First-principles data

tetragonal ordered Rb₀.₅Na₀.₅F (P4/nmm)
functional: r2SCAN meta-GGA
electric field gradient Vzz at Rb: 0.072 ×10²¹ V/m²
asymmetry parameter of the electric field gradient at Rb: 0.00
size of the Rb NMR quadrupolar coupling CQ: 0.233 MHz
highest zero-field quadrupole resonance frequency of the Rb nuclei: 0.117 MHz
electric field gradient Vzz at Na: 0.59 ×10²¹ V/m²
asymmetry parameter of the electric field gradient at Na: 0.00

monoclinic Au₅Bi₂Sb₂ (C2/m)
functional: r²SCAN+rVV10
electric field gradient Vzz at Bi: 7.28 ×10²¹ V/m²
asymmetry parameter of the electric field gradient at Bi: 0.48
size of the Bi NMR quadrupolar coupling CQ: 74.3 MHz
highest zero-field quadrupole resonance frequency of the Bi nuclei: 12.1 MHz
electric field gradient Vzz at Sb: -12.8 ×10²¹ V/m²
asymmetry parameter of the electric field gradient at Sb: 0.24

monoclinic Fe₂Ta₂O₇ (C2/m)
functional: r²SCAN+U
electric field gradient Vzz at Fe: 17.6 ×10²¹ V/m²
asymmetry parameter of the electric field gradient at Fe: 0.47
electric field gradient Vzz at Ta: -5.95 ×10²¹ V/m²
asymmetry parameter of the electric field gradient at Ta: 0.02
size of the Ta NMR quadrupolar coupling CQ: 456 MHz
highest zero-field quadrupole resonance frequency of the Ta nuclei: 97.7 MHz

SrNb6O16 (Amm2)
functional: r2SCAN meta-GGA
electric field gradient Vzz at Sr: 8.11 ×10²¹ V/m²
asymmetry parameter of the electric field gradient at Sr: 0.37
size of the Sr NMR quadrupolar coupling CQ: 59.8 MHz
highest zero-field quadrupole resonance frequency of the Sr nuclei: 9.86 MHz

Cd2Sn3O8 (C2/m)
functional: r2SCAN meta-GGA
electric field gradient Vzz at Cd: 5.61 ×10²¹ V/m²
asymmetry parameter of the electric field gradient at Cd: 0.97

melilite-type Sr₂CuSi₂O₇
functional: r2SCAN meta-GGA
electric field gradient Vzz at Sr: -6.99 ×10²¹ V/m²
asymmetry parameter of the electric field gradient at Sr: 0.02
size of the Sr NMR quadrupolar coupling CQ: 51.5 MHz
highest zero-field quadrupole resonance frequency of the Sr nuclei: 8.59 MHz
electric field gradient Vzz at Cu: -19.4 ×10²¹ V/m²
asymmetry parameter of the electric field gradient at Cu: 0.00

FrNpBr6 (R-3m)
functional: r²SCAN+U
electric field gradient Vzz at Fr: -3.10 ×10²¹ V/m²
asymmetry parameter of the electric field gradient at Fr: 0.44
electric field gradient Vzz at Br: 16.3 ×10²¹ V/m²
asymmetry parameter of the electric field gradient at Br: 0.26
size of the Br NMR quadrupolar coupling CQ: 122 MHz
highest zero-field quadrupole resonance frequency of the Br nuclei: 61.6 MHz

ScRh6SiP3 (P-6)
functional: r2SCAN meta-GGA
electric field gradient Vzz at Sc: -0.66 ×10²¹ V/m²
asymmetry parameter of the electric field gradient at Sc: 0.00
size of the Sc NMR quadrupolar coupling CQ: 3.50 MHz
highest zero-field quadrupole resonance frequency of the Sc nuclei: 0.750 MHz
electric field gradient Vzz at Si: -0.29 ×10²¹ V/m²
asymmetry parameter of the electric field gradient at Si: 0.00

monoclinic La₂ZnMnO₆ (P2₁/c)
functional: r²SCAN+U
electric field gradient Vzz at La: -10.6 ×10²¹ V/m²
asymmetry parameter of the electric field gradient at La: 0.25
size of the La NMR quadrupolar coupling CQ: 53.0 MHz
highest zero-field quadrupole resonance frequency of the La nuclei: 11.3 MHz
electric field gradient Vzz at Zn: -0.28 ×10²¹ V/m²
asymmetry parameter of the electric field gradient at Zn: 1

La4As2PTe (P2/m)
functional: r²SCAN+rVV10
electric field gradient Vzz at P: 0.34 ×10²¹ V/m²
asymmetry parameter of the electric field gradient at P: 0.47
electric field gradient Vzz at Te: -1.71 ×10²¹ V/m²
asymmetry parameter of the electric field gradient at Te: 0.26

rhombohedral BaPd₁₂Ge₆ (R3̄m)
functional: r2SCAN meta-GGA
electric field gradient Vzz at Ba: -4.15 ×10²¹ V/m²
asymmetry parameter of the electric field gradient at Ba: 0.00
size of the Ba NMR quadrupolar coupling CQ: 23.7 MHz
highest zero-field quadrupole resonance frequency of the Ba nuclei: 11.8 MHz
electric field gradient Vzz at Ge: 4.97 ×10²¹ V/m²
asymmetry parameter of the electric field gradient at Ge: 0.70

Sr3Ga2(SeO3)6 (R-3c)
functional: r2SCAN meta-GGA
electric field gradient Vzz at Sr: -5.71 ×10²¹ V/m²
asymmetry parameter of the electric field gradient at Sr: 0.86
size of the Sr NMR quadrupolar coupling CQ: 42.1 MHz
highest zero-field quadrupole resonance frequency of the Sr nuclei: 6.58 MHz
electric field gradient Vzz at Se: -36.5 ×10²¹ V/m²
asymmetry parameter of the electric field gradient at Se: 0.15

Cs3BiV2O8 (P-3m1)
functional: r2SCAN meta-GGA
electric field gradient Vzz at Bi: 4.79 ×10²¹ V/m²
asymmetry parameter of the electric field gradient at Bi: 0.00
size of the Bi NMR quadrupolar coupling CQ: 48.9 MHz
highest zero-field quadrupole resonance frequency of the Bi nuclei: 8.14 MHz
electric field gradient Vzz at V: -1.20 ×10²¹ V/m²
asymmetry parameter of the electric field gradient at V: 0.00

orthorhombic La₃BiO₇ (Cmcm)
functional: r2SCAN meta-GGA
electric field gradient Vzz at Bi: 19.0 ×10²¹ V/m²
asymmetry parameter of the electric field gradient at Bi: 0.36
size of the Bi NMR quadrupolar coupling CQ: 194 MHz
highest zero-field quadrupole resonance frequency of the Bi nuclei: 32.0 MHz

tetragonal Sr₂Pd₄PtSb₃ (P4̄m2)
functional: r2SCAN meta-GGA
electric field gradient Vzz at Sr: -0.99 ×10²¹ V/m²
asymmetry parameter of the electric field gradient at Sr: 0.35
size of the Sr NMR quadrupolar coupling CQ: 7.29 MHz
highest zero-field quadrupole resonance frequency of the Sr nuclei: 1.20 MHz

rhombohedral Rb₃NaPa₃Se₈ (R3̄m)
functional: r²SCAN+rVV10
electric field gradient Vzz at Rb: -4.05 ×10²¹ V/m²
asymmetry parameter of the electric field gradient at Rb: 0.89
size of the Rb NMR quadrupolar coupling CQ: 13.1 MHz
highest zero-field quadrupole resonance frequency of the Rb nuclei: 7.35 MHz
electric field gradient Vzz at Na: 0.30 ×10²¹ V/m²
asymmetry parameter of the electric field gradient at Na: 0.00

Y4SbTe2S (P2/m)
functional: r²SCAN+rVV10
electric field gradient Vzz at Sb: 1.42 ×10²¹ V/m²
asymmetry parameter of the electric field gradient at Sb: 0.67
size of the Sb NMR quadrupolar coupling CQ: 18.6 MHz
highest zero-field quadrupole resonance frequency of the Sb nuclei: 5.20 MHz
electric field gradient Vzz at S: -0.95 ×10²¹ V/m²
asymmetry parameter of the electric field gradient at S: 0.43

orthorhombic Sr₃Pd₃Sb (Cmcm)
functional: r2SCAN meta-GGA
electric field gradient Vzz at Sb: -14.7 ×10²¹ V/m²
asymmetry parameter of the electric field gradient at Sb: 0.09
size of the Sb NMR quadrupolar coupling CQ: 193 MHz
highest zero-field quadrupole resonance frequency of the Sb nuclei: 57.7 MHz

orthorhombic In₂VBr₅ (Fmm2)
functional: r²SCAN+U+rVV10
electric field gradient Vzz at In: -1.07 ×10²¹ V/m²
asymmetry parameter of the electric field gradient at In: 0.60
size of the In NMR quadrupolar coupling CQ: 20.0 MHz
highest zero-field quadrupole resonance frequency of the In nuclei: 3.23 MHz
electric field gradient Vzz at V: -10.1 ×10²¹ V/m²
asymmetry parameter of the electric field gradient at V: 0.67

tetragonal ZnInGaS₄ (I4̄)
functional: r2SCAN meta-GGA
electric field gradient Vzz at Zn: -0.049 ×10²¹ V/m²
asymmetry parameter of the electric field gradient at Zn: 0.00
size of the Zn NMR quadrupolar coupling CQ: 0.145 MHz
highest zero-field quadrupole resonance frequency of the Zn nuclei: 0.043 MHz
electric field gradient Vzz at In: 1.58 ×10²¹ V/m²
asymmetry parameter of the electric field gradient at In: 0.00

rhombohedral La₂Fe₃Co (R3̄m)
functional: r2SCAN meta-GGA
electric field gradient Vzz at La: -2.30 ×10²¹ V/m²
asymmetry parameter of the electric field gradient at La: 0.00
size of the La NMR quadrupolar coupling CQ: 11.5 MHz
highest zero-field quadrupole resonance frequency of the La nuclei: 2.46 MHz
electric field gradient Vzz at Co: -1.00 ×10²¹ V/m²
asymmetry parameter of the electric field gradient at Co: 0.00

L12 MgAg₃
functional: r2SCAN meta-GGA
electric field gradient Vzz at Mg: 0.00 ×10²¹ V/m²
electric field gradient Vzz at Ag: -3.15 ×10²¹ V/m²
asymmetry parameter of the electric field gradient at Ag: 0.00

tetragonal BaMgZn₃ (P4₂/mmc)
functional: r2SCAN meta-GGA
electric field gradient Vzz at Ba: 2.91 ×10²¹ V/m²
asymmetry parameter of the electric field gradient at Ba: 0.00
size of the Ba NMR quadrupolar coupling CQ: 16.6 MHz
highest zero-field quadrupole resonance frequency of the Ba nuclei: 8.30 MHz
electric field gradient Vzz at Mg: 1.76 ×10²¹ V/m²
asymmetry parameter of the electric field gradient at Mg: 1

orthorhombic ordered Mg₀.₅Zn₁.₅Ir (Cmmm)
functional: r2SCAN meta-GGA
electric field gradient Vzz at Mg: 2.52 ×10²¹ V/m²
asymmetry parameter of the electric field gradient at Mg: 0.37
size of the Mg NMR quadrupolar coupling CQ: 12.1 MHz
highest zero-field quadrupole resonance frequency of the Mg nuclei: 3.54 MHz